Computed values

| Compound | Symmetry | System | Functional | Remark | Net magnetic moment [μB per atom] |
|---|---|---|---|---|---|
| orthorhombic CoZrH3 | #63 | ferromagnetic | vdW-DF2 | doubtful | 0.19 |
| MgCdCo2O4 | Pm | - | DFT-PBE | - | 0.76 |